DFT results

Within r2SCAN meta-GGA, CaSi$_4$O$_9$ (P2$_1$) is found to have an atomic volume of 13.2 Å^3/atom.